Formula  Space group  Case  Functional  Remark  Enthalpy of formation [eV per atom]  measured
C15 NbCo2  Fd-3m  -  OFR2  doubtful: it includes the strain energy of another functional's geometry  -0.2  formation enthalpy -13.7 kcal/mol (298 K)
NaSbSe2  R-3m  -  r2SCAN meta-GGA  -  -0.7  -
AlGaVZn  I-4m2  superlattice, 3/3 stacking  PET-OMAD-S (machine-learned potential)  -  -0.2  -
Al2CLu6O  P4/mmm  superlattice, 2/2 stacking  r2SCAN meta-GGA  -  -1.0  -
Ag2BrI  -  ultrathin sheet  PET-MAD-S 1.6+D3(BJ) (machine-learned potential)  -  -0.4  -
HfInN2  P4/nmm  2 + 2 superlattice  RPA@r2SCAN  -  -0.7  -
GaPd2Sr  Pmmn  -  MACE-MPA-0 (machine-learned potential)  -  -0.7  -
GeSe2  I-42d  -  MACE-MPA-0+D3(BJ) (machine-learned potential)  -  -0.3  GeSe2 (phase not stated): formation enthalpy -93.2 kJ/mol (single crystal, 298.15 K, mean of two discrepant calorimetric methods, uncertainty 12 kJ/mol, fluorine combustion)
As2GaH2InRb2  P3m1  superlattice, 3/3 stacking  DFT (PBEsol)  -  -0.3  -
C2Mg2Mo2TiZr  P3m1  superlattice, 1/1 stacking  DFT (PBEsol)  -  -0.3  -
TaNbS4  P-6m2  1 + 1 superlattice  rVV10  -  -1.2  -
Co2FeIr4Mn  Pmmm  superlattice, 1/1 stacking  DFT (PBEsol)  -  -0.1  -
Ta3Zn  Pm-3n  -  DFT (PBEsol)  -  0.1  -
NbNi2  Immm  -  TPSS  -  -0.2  -
AlTa4TiW2  P4/mmm  superlattice, 2/2 stacking  MS-B86bl  -  0.0  -
CoNiPt2Ru2V2  Pmmm  superlattice, 1/1 stacking  TM  doubtful: it includes the strain energy of another functional's geometry  -0.3  -